DFT results

Crystal  Case  Method  Magnetic moment [Bohr magnetons per atom]
CoFe  (001) film, about 8 Å thick ({110} on the underlying cubic axes), with Mn for the outermost Fe  AM05  2.08